DFT results

DFT (r2SCAN) gives Y6PdGe2 (P-62m) a ρλ along the worst axis of 68.5 ×10⁻¹⁶ Ω m² and a transport spin polarization of 33 %. DFT (r2SCAN) gives Ba2CaPt9 (R-3m) an interband ε2 at 0.5 eV of 56, an interband ε2 at 0.75 eV of 35, an interband ε2 at 1 eV of 45, an interband ε2 at 1.25 eV of 32, an interband ε2 at 1.5 eV of 37 and an interband ε2 at 2 eV of 21. r²SCAN shifted to the HSE06 gap gives Ba2SrWO6 (R-3) a threshold energy for direct absorption of 1 per micrometer of 4.80 eV, a theoretical blueshift of the absorption onset from the bandgap of 0.35 eV, a threshold energy for direct absorption of 10 per micrometer of 4.94 eV, an α_direct at λ = 589 nm of 0.00 per μm and a limiting efficiency of a 0.5-micrometre-thick solar cell based on the direct absorption spectrum of 0.0 %. DFT (r2SCAN) gives the Mössbauer signal from 193Ir nuclei in CrNi2Ir (P4/mmm) an isomer shift (IS) at the Ir site relative to Ir metal of 1.22 mm/s. DFT (r2SCAN) predicts that SrMg2Cu (Cmcm) has a minimum magnesium–copper bond distance d_min of 2.79 Å and a minimum strontium–copper bond distance d_min of 3.13 Å. DFT (r2SCAN) gives Co3Si (Fm-3m) a Drude plasma frequency of 6.61 eV, an rms electron group velocity at EF of 5.00 ×10⁵ m/s, a ρλ of 7.64 ×10⁻¹⁶ Ω m² and a transport spin polarization of 79 %. DFT (r2SCAN) predicts that LuCuSn (P6_3/mmc) has an interband ε2 at 3 eV of 11 and an interband ε2 at 5 eV of 9.5. DFT (r2SCAN) predicts that Nb8W2Mo (C2/m) has an interband ε2 at 3 eV of 20 and an interband ε2 at 5 eV of 24.